[Au(OH)3(H2O)] in water (four-coordinate square planar, total spin 0) was studied in B3LYP-D4/C-PCM with no outer waters, where its largest harmonic wavenumber equals 3772 1/cm.
an adlayer of 1,5-cyclooctadiene on the Ru(0001) surface (1.02 nm² cell, cod: 1,5-cyclooctadiene) was studied in optB88-vdW//rev-vdW-DF2 (remark: not checked against measurements), where its ΔE_ads per adsorbate (mean, 1.0 nm^-2, negative = exothermic) equals -2.04 eV, its ΔE_ads per adsorbate (mean, 2.0 nm^-2, negative = exothermic) equals -1.74 eV, its ΔE_ads per adsorbate (mean, 2.9 nm^-2, negative = exothermic) equals -1.62 eV and its ΔE_ads per adsorbate (mean, 3.9 nm^-2, negative = exothermic) equals -1.16 eV.
Within r2SCAN, a Ga atom (bonded to 4 O; 2.50 Å from the defect) at an O vacancy (charge +2; the missing O was bonded to 1 Ga and 3 Zn; nearest metals Zn at 2.2 Å, Ga at 2.5 Å, Zn at 2.6 Å, Zn at 2.7 Å and Zn at 3.4 Å) in amorphous In-Ga-Zn oxide (In:Ga:Zn = 1:3:6) (remark: such values missed their lab check; a learned potential made the glass) is found to have a ⁷¹Ga quadrupolar coupling constant C_Q of 16.7 MHz and a ηQ of 0.50.
Within PBE0-D3(BJ)/SMD//B3LYP-D4, OH⁻-mediated Ga–P bond scission in the GaP model cluster Ga(OH)2(H2O)-PH2 in water (1 further explicit water, etchant at 1 mol/L, hydrolysis) (remark: this method missed its lab check; the metal has fewer neighbors than in many solids, so may react far more easily than its film; the metal may hold too few waters; with so few waters the separated reactants lie too high, so the etchant seems too reactive; ωB97M-V's barriers on metals are below measured ones) is found to have a ΔG‡ at 25 °C (maximum rise in G from the reactants or any prior minimum) of 102.3 kJ/mol and a base-10 logarithm of the per-bond Eyring rate in s⁻¹ at 25 °C and an etchant concentration of 1 mol L⁻¹ of -5.1.